| Formula | System | Functional | Remark | Ground-state partial charge on C from Bader analysis [e] | Bader charge on C in the core-hole state, including the charge of the hole [e] | Bader electron gain ΔN of the adsorbate in response to core ionization (overestimates the transferred charge) |
|---|---|---|---|---|---|---|
| α-cristobalite SiO₂(101) slab with 4.9 Si-bound CH₃ per nm² of surface | C atom (in C5H8O2; bonded to 2 C and O) of reacted acetylacetone (enol) (turned into C6H11O2 (with CH3 from the slab, on Si)), surface coverage 0.61 nm⁻² | r2SCAN on r2SCAN+rVV10 geometries | other products may be lower | 0.28 | -0.61 | 0.21 |